{"compound": "Ba3SrCaO5", "space_group": "Cm", "method": "PBEsol", "remark": "doubtful: the cell and its end members may not have kept one structure", "energy relative to the composition-weighted average of Sr4CaO5 and Ba4CaO5 in their I4/m forms [meV per atom]": 13.73}